DFT results

1. orthorhombic Ti9Se2(010)/cubic titanium nitride (100) stack: r2SCAN+rVV10 work of separation 1.97 J/m², shortest distance across 2.10 Å, contact potential 1.14 eV
2. D022 NbGa3(112)/tetragonal tungsten trioxide (001) stack, coincidence cell 2: r2SCAN+rVV10 (remark: this method failed a lab check: work of separation) work of separation 1.33 J/m²
3. copper(001)–zirconia(110) (polar orthorhombic hafnia structure) interface: r2SCAN+rVV10 with HSE06 band edges electron barrier 2.13 eV; vs experiment: Cu on ZrO2: Schottky barrier for electrons = 3.25 eV (ALD film on (100) Si, internal photoemission)
4. bcc sodium(100)/skutterudite iridium triarsenide (100) stack: r2SCAN+rVV10 (remark: this method failed a lab check: work of separation) work of separation 1.67 J/m²
5. rhombohedral bismuth selenide (0001)/rhombohedral KDyS2(10-11) interface, coincidence cell 2: r2SCAN+rVV10 with HSE06 band edges (remark: 4f levels left out) valence offset (film less substrate) -0.119 eV, conduction offset (film less substrate) -3.06 eV
6. Pm-3m BaMoO3(111) on Pna21 MgGeN2(010): r2SCAN+rVV10 (remark: this method failed a lab check: work of separation) work of separation 2.49 J/m²
7. orthorhombic LaRh(001)/aragonite-type lanthanum borate (011) interface: r2SCAN+rVV10 with HSE06 band edges (remark: this method failed a lab check: a barrier's change between two metals on one substrate) electron barrier 2.11 eV, hole barrier 4.62 eV
8. tetragonal tin monoxide (001)/orthorhombic calcium manganite (010) stack: r2SCAN+rVV10 work of separation 0.899 J/m², shortest distance across 2.65 Å, interface dipole -2.37 eV
9. D022 NbGa3(001)/tetragonal niobium tetratelluride (110) stack: r2SCAN+rVV10 work of separation 1.20 J/m², shortest distance across 2.74 Å, contact potential 0.412 eV
10. tetragonal copper aluminum diselenide (101)/cubic barium stannate (110) interface: r2SCAN+rVV10 with HSE06 band edges valence offset (film less substrate) 2.54 eV, conduction offset (film less substrate) 2.26 eV
11. rhombohedral KTbS2(0001)/cubic gallium arsenide (111)A interface, coincidence cell 3: r2SCAN+rVV10 with HSE06 band edges (remark: 4f levels left out) valence offset (film less substrate) 0.592 eV, conduction offset (film less substrate) 2.43 eV
12. Fm-3m KH(100) on Pnma YScO3(001), fit 2: r2SCAN+rVV10 work of separation 0.606 J/m², shortest distance across 2.31 Å, interface dipole -2.21 eV
13. P42/mnm NiF2(100) on P3121 Te(10-10): r2SCAN+rVV10 work of separation 0.414 J/m², shortest distance across 2.98 Å, interface dipole 1.08 eV
14. cubic lanthanum monoselenide (100)/cubic strontium sulfide (100) stack: r2SCAN+rVV10 shortest distance across 3.01 Å, interface dipole 0.411 eV
15. hexagonal tungsten diselenide (0001)/tetragonal strontium hydride bromide (001) interface: r2SCAN+rVV10 with HSE06 band edges valence offset (film less substrate) 1.72 eV, conduction offset (film less substrate) -1.64 eV
16. orthorhombic calcium sulfate (100)/hexagonal molybdenum ditelluride (0001) interface: r2SCAN+rVV10 with HSE06 band edges valence offset (film less substrate) -3.74 eV, conduction offset (film less substrate) 3.27 eV
17. cubic ScPt3(110)/orthorhombic ruthenium diantimonide (110) stack: r2SCAN+rVV10 shortest distance across 2.50 Å, interface dipole 0.330 eV
18. cubic boron arsenide (110)/cubic germanium(110) interface, coincidence cell 2: r2SCAN+rVV10 with HSE06 band edges valence offset (film less substrate) -0.0618 eV, conduction offset (film less substrate) 1.02 eV
19. cubic SrHg(110)/cubic indium antimonide (110) interface: r2SCAN+rVV10 with HSE06 band edges (remark: this method failed a lab check: a barrier's change between two metals on one substrate) electron barrier -0.181 eV, hole barrier 0.270 eV
20. cubic vanadium dihydride (111)/brownmillerite-type dicalcium aluminate (110) stack, coincidence cell 2: r2SCAN+rVV10 (remark: this method failed a lab check: work of separation) work of separation 0.914 J/m²
21. cubic strontium zirconate (100)/tetragonal neodymium oxybromide (001) stack: r2SCAN+rVV10 work of separation 0.440 J/m², shortest distance across 3.09 Å, interface dipole 0.523 eV
22. orthorhombic bismuth metasilicate (110)/cubic silicon(110) interface, coincidence cell 2: r2SCAN+rVV10 with HSE06 band edges valence offset (film less substrate) -2.02 eV, conduction offset (film less substrate) 0.601 eV
23. orthorhombic tin sesquisulfide (001)/tetragonal tin dioxide (110) stack: r2SCAN+rVV10 work of separation 0.468 J/m², shortest distance across 2.18 Å, interface dipole -0.822 eV
24. cubic titanium carbide (100)/scheelite-type hafnium germanate (001) interface: r2SCAN+rVV10 with HSE06 band edges (remark: this method failed a lab check: a barrier's change between two metals on one substrate) electron barrier 2.29 eV, hole barrier 3.96 eV
25. Fm-3m LuS(100) on Fd-3m LiZn(100): r2SCAN+rVV10 work of separation 1.07 J/m², shortest distance across 2.45 Å, contact potential -1.03 eV
26. PrPd2Si2 (space group I4/mmm): DFT-r2SCAN formation energy -0.96 eV per atom
27. I4/mmm In(001) on Pm-3m HoHg(100): r2SCAN+rVV10 work of separation 2.34 J/m², shortest distance across 3.12 Å, contact potential 0.601 eV
28. fcc palladium(110)/cubic zinc sulfide (110) interface: r2SCAN+rVV10 with HSE06 band edges (remark: this method failed a lab check: a barrier's change between two metals on one substrate) electron barrier 1.59 eV, hole barrier 1.82 eV; vs experiment: Pd on ZnS: Schottky barrier for electrons = 1.87 eV (300 K, n-type; average where reported values spread)
29. cubic SrHg(110)/rhombohedral germanium telluride (11-20) stack: r2SCAN+rVV10 (remark: this method failed a lab check: work of separation) work of separation 1.25 J/m²
30. monoclinic niobium diantimonide (001)/cubic YNiBi(110) interface: r2SCAN+rVV10 with HSE06 band edges (remark: this method failed a lab check: a barrier's change between two metals on one substrate) electron barrier 0.255 eV, hole barrier -0.0359 eV
31. nickel disilicide (111)/zirconium disulfide monolayer contact: r2SCAN+rVV10 with HSE06 band edges (remark: this method failed a lab check: a barrier's change between two contacts, against spectra) electron barrier 0.433 eV, hole barrier 1.55 eV
32. P63/mmc YCuO2(11-22) on Pbcm CaNb2O4(100), fit 2: r2SCAN+rVV10 work of separation 1.83 J/m², shortest distance across 2.09 Å, interface dipole -0.0860 eV